{"compound": "Li2ZnCl4", "space_group": "I-42m", "system": "wavelength: 2090", "method": "at 2090 nm, r²SCAN carried to HSE06's gap by Miller's rule", "largest effective nonlinear optical coefficient d_eff under phase matching at 2090 nm [pm/V]": 0.40, "d_eff²/n³ for phase-matched SHG at 2090 nm [pm²/V²]": 0.041, "orientationally averaged second-order non-linear coefficient d for a 2090 nm pump [pm/V]": 0.34, "largest nonlinear optical coefficient d at 2090 nm with all waves polarised in the same direction [pm/V]": 0.47}